## Y2ScGa3O9 in P6_3, No. 173
SCAN results
remark: doubtful: it includes the strain energy of another functional's geometry
ΔH_mix relative to YGaO3 (P63cm) and ScGaO3 (P63cm): -0.573 meV per atom